ruthenium (Ru) (Fmm2, #42) by r2SCAN-L -> electronic DOS in a window of about ±0.2 eV centered on the Fermi energy 0.844 states/eV per atom, average band velocity magnitude at E_F 5.548 10⁵ m/s, energy with respect to the hexagonal close-packed structure 109.0 meV atom⁻¹
KCuTe (P-6m2) by DFT (r2SCAN) -> minimum optical phonon frequency ω_min at the Γ point (imaginary modes negative) 94.24 cm^-1, directionally averaged lattice thermal conductivity κ_L at 300 K 3.234 W/(m·K), lattice contribution to the thermal conductivity normal to the c axis at 300 K 4.247 W/(m·K), phonon thermal conductivity along the c-axis at 300 K 1.207 W/(m·K), average lattice thermal conductivity of the isotopically pure crystal at 300 K 3.274 W/(m·K)